DFT results

rutile (titanium(IV) oxide), Mg-for-Ti substitution, spin-polarized, total moment 1 μB at charge state -1 and 0 μB at charge state -2; HISS (remark: one charge is never the lowest (negative U); depends on the cell's size; from an extrapolated curve; such barriers missed their lab check, and real ones can be far lower); activation barrier for capture of an electron at charge -1, Marcus model 0.40 eV